[HSE06] Ga4Se3S (space group Pm), As substituting for Se (site 3 of 3), 1 in 12: calculated largest spacing between adjacent energy levels near the Fermi level = 1.450 eV, calculated gap between the highest occupied and lowest unoccupied levels = 0.000 eV
[RPBE] ordered K0.5Na1.5Se (space group P-4m2, #115): calculated bandgap = 2.20 eV